Computed values

Q: What does r²SCAN+rVV10 give for KNiBr3 in P63/mmc (species: H2O)?
A: The energy given off on taking up H2O is 0.76 eV per molecule and the mass that the first step takes up as H2O is 32.0 %.

Task: estimate the r²SCAN result for ZnGeN₂ in P4̄2c, #112 (species: H2O, start: crystal) (remark: the crystal is unstable).
Answer: energy given off on taking up H2O 0.94 eV per molecule

Task: estimate the r²SCAN result for K₅IO₆ in Cm, #8 (species: H2O).
Answer: energy given off on taking up H2O 1.02 eV per molecule and mass that the first step takes up as H2O 4.3 %

Q: What does rev-vdW-DF2 give for KBe4AsSe3 in Amm2 (species: H2O)?
A: The energy given off on taking up H2O is 3.24 eV per molecule and the mass that the first step takes up as H2O is 2.1 %.